crystal	symmetry	method	mean atomic volume [Å^3/atom]
RuB	I4₁md	r2SCAN	10.1